{"compound": "BiFO", "space_group": "R-3m", "system": "at 9 GPa", "method": "HSE06", "computed band gap [eV]": 4.10, "expt.": "BiFO (matlockite (PbFCl) type, P4/nmm) at ambient pressure: band gap 3.6 eV"}
{"compound": "Al3Ru2", "space_group": "I4/mmm", "system": "at 2.5 GPa", "method": "HSE06", "computed band gap [eV]": 0.00}
{"compound": "HfO8Si2Zr", "space_group": "Pm", "system": "on the lattice of HfZrTi2O8", "method": "HSE06", "computed band gap [eV]": 5.14}
{"compound": "HgSb2SeSCl2", "space_group": "Cm", "system": "-1% biaxial strain in the (100) plane", "method": "evGW0@r2SCAN", "computed band gap [eV]": 2.18}